When the point defect Ga_{Rh}× in Rh2Ga5 in P-1 (supercell of 28 atoms) is calculated with r²SCAN+SOC, the DOS within ~0.4 eV of E_F is 0.266 states/eV per atom.

We ran PBEsol on Mn substituting for Mg (13-fold site) in Mg3RhAg2 in P4/mmm (1 in 12) and found that its DOS within ~0.4 eV of E_F is 0.333 states/eV per atom, its spin polarisation of the electronic states near the Fermi level is 3.69 %, its M_tot per cell is 3.859 Bohr magnetons and its highest spin moment of any atom is 3.675 Bohr magnetons.

When the point defect C_{i}× in Hf3NbAl2C2 in P3m1 (supercell of 32 atoms) is calculated with rMS-RPBEl, the DOS within ~0.4 eV of E_F is 0.355 states/eV per atom.

When the point defect Se_{As} (site 3 of 5) in Mo4P3As5 in Cm (1 out of 15) is calculated with r2SCAN, the DOS within ~0.4 eV of E_F is 0.350 states/eV per atom.

We ran r²SCAN+D3(BJ) on B substituting for C (next to 2 Hf and 4 Zr) in HfZr6C2N5 in Imm2 (1 in 4) and found that its DOS within ~0.4 eV of E_F is 0.260 states/eV per atom.

We ran optB88-vdW on Ti2WMoSe8 in Imm2 and found that its DOS within ~0.4 eV of E_F is 0.303 states/eV per atom.

We ran r²SCAN+SOC on the point defect Va_{Al}× in ScAlGe in P4/nmm (supercell of 24 atoms) and found that its DOS within ~0.4 eV of E_F is 0.487 states/eV per atom.

We ran r2SCAN on the point defect Ta_{Ti} in TiRh4Zn2Al in P4/mmm (1 out of 4) and found that its DOS within ~0.4 eV of E_F is 0.213 states/eV per atom.